First-principles data

Formula; Case; Method; Remark; Result
non-crystalline Ga2O3; O atom (bonded to 3 Ga at 1.84 to 1.96 Å), no defects, quench #8; r2SCAN with semicore states; "such values missed their lab check; a learned potential made the glass"; C_Q (e²qQ/h) of ¹⁷O 3.04 MHz
gas-phase dissociative electron attachment e⁻ + Al(CH2SiMe3)Cl2 → AlCl2⁻ + CH2SiMe3; -; CCSD(T)//ωB97X-D3(BJ); not checked against measurements; reaction threshold energy from thermochemistry at 0 K 1.32 eV
rock-salt MgO; B-B pair (B_Mg–B_Mg), charge -1, spin 1/2, about C2v symmetry, nucleus: B with 2 O at 1.44 to 1.50 Å, 1 B at 1.55 Å and 1 Mg at 2.39 Å, part of the defect and with the most spin, mean of 2 alike; DFT-HSE06; in a test radical the isotropic part was over 25% off the all-electron value; "isotropic component of the boron-11 hyperfine interaction 0.37 MHz; ¹¹B anisotropic hyperfine constant b (A∥ = a + 2b) 26.9 MHz"
Ca/W co-doped tetragonal Hf0.5Zr0.5O2 (P42/nmc) with 3.12% Ca and 3.12% W on the cation sites; fully relaxed Hf15Zr15CaWO64 supercell, one special quasi-random structure; HSE06 on r2SCAN+rVV10 geometries; the same calculation in r2SCAN+rVV10 missed its lab check; relative energy (polar Pca2_1 phase = 0) 33.7 meV per formula unit